Computed values

VTe$_3$ [P2$_1$/m, monoclinic]
functional: rev-vdW-DF2
volume per atom: 26.2 Å³/atom

cobalt monosilicide [P2$_1$/c, monoclinic]
functional: MACE-MPA-0 (machine-learned potential)
volume per atom: 10.8 Å³/atom